Simulation summary

r2SCAN with hybrid band edges predicts that an a-Ho0.6Al0.4O1.5 gate dielectric on 3C-SiC (remark: a learned potential made the glass; this method failed its lab check; 4f levels left out) has an electron barrier of 2.908 eV and a hole barrier of 1.012 eV. r2SCAN with HSE06 band edges gives Au on BP(110) (remark: this method failed a lab check: a barrier's change between two contacts on one III–V crystal; this method failed a lab check: a barrier's change between two nitrides or other such compounds on Si or Ge) an electron barrier of 1.14 eV and a hole barrier of 0.80 eV. Experimentally, Au on BP has a Schottky barrier for holes of 0.87 eV (300 K, p-type, atomically clean surface, photoresponse). r2SCAN+rVV10 with HSE06 band edges predicts that the cubic HfRu(100)/rhombohedral Ba3Nb2O8(01-12) contact (remark: this method failed a lab check: a barrier's change between two metals on one substrate) has an electron barrier of 1.54 eV and a hole barrier of 4.65 eV. r2SCAN with HSE06 band edges gives zinc selenide (110) covered by titanium disilicide (remark: this method failed a lab check: a barrier's change between two contacts on one III–V crystal; this method failed a lab check: a barrier's change between two nitrides or other such compounds on Si or Ge) an electron barrier of 0.90 eV and a hole barrier of 1.39 eV. r2SCAN with HSE06 band edges gives gallium phosphide (110) covered by hafnium nitride (remark: this method failed a lab check: a barrier's change between two contacts on one III–V crystal; this method failed a lab check: a barrier's change between two nitrides or other such compounds on Si or Ge) an electron barrier of 1.05 eV and a hole barrier of 1.18 eV. r2SCAN with HSE06 band edges gives InGaAs2(001) covered by TiNi2Ga (remark: this method failed its lab check) an electron barrier of -0.13 eV and a hole barrier of 0.65 eV. r2SCAN+rVV10 with HSE06 band edges predicts that the B2 PrCd(100)/hexagonal silicon nitride (10-10) contact (remark: this method failed a lab check: a barrier's change between two metals on one substrate; 4f levels left out) has an electron barrier of 3.26 eV and a hole barrier of 2.53 eV. r2SCAN+rVV10 with HSE06 band edges gives 1L-h-BN contacted by platinum(110) an electron barrier of 2.875 eV and a hole barrier of 2.745 eV.